Calculated properties

At the r2SCAN level, Ca3AuN (space group Pm-3m) shows a shear modulus of 32 GPa and a Young's modulus of 82 GPa. According to r2SCAN, tetragonal Al1 As4 Ga1 Li2 Zn2 (space group I4̄2m) has a shear modulus of 46 GPa and a Young's modulus of 111 GPa. According to r2SCAN, hexagonal Be1 Eu2 Si3 (space group P6₃/mmc) has a shear modulus of 54 GPa and a Young's modulus of 128 GPa. According to r2SCAN, Ga2O3 (space group P61) has a shear modulus of 33 GPa and a Young's modulus of 85 GPa. Experimentally, Ga2O3 (β, C2/m) has a shear modulus of 88 GPa (single crystal) and a Young's modulus of 228 GPa (single crystal).